Calculated properties

| crystal | system | functional | remark | initial-state ΔBE(O 1s) vs. the O mean in the defect-free film [eV] | initial-state O 1s core-level binding energy shift relative to the same atom in the defect-free structure [eV] |
|---|---|---|---|---|---|
| amorphous InGaZnO4 | O atom (bonded to 1 In and 3 Zn; 3.26 Å from the defect) at interstitial H (charge -1; as a hydroxyl; nearest metals Zn at 2.3 Å, In at 2.4 Å, Zn at 2.4 Å, Zn at 2.5 Å and Zn at 2.8 Å) | r2SCAN | not checked against measurements; a learned potential made the glass; it may ionize in a larger cell; metals trap two of the electrons, and in HSE06 such forms are almost never as stable as charge +1; includes a lasting rearrangement of the glass; without the cell's charged background, about 0.2 eV higher per unit of positive charge; with the core hole its sign may differ | -0.28 | 0.21 |